Calculations on TaMg$_4$PN$_6$ (Cm) with r²SCAN yield a Ta-site bond length averaged over the 4 nearest neighbours of 1.940 Å.

With r²SCAN, we obtain for NbRh5 (Cmmm) (-2.4% biaxial strain in the (001) plane) a longest center-to-vertex distance in the Nb coordination polyhedron of 2.735 Å and an ε$_⊥$ (normal to the (001) plane) of 2.282 %.

With PET-MAD-S 1.6 (machine-learned potential), we obtain for ZnCdMg$_2$Se$_4$ (Amm2) a volume of 26.0 Å³/atom.

Calculations on Sc2Co3Ga (R-3m) (at 10 GPa) with rVV10 yield a density of states N(E) averaged over approximately E$_F$ ± 0.2 eV of 1.166 states/eV per atom.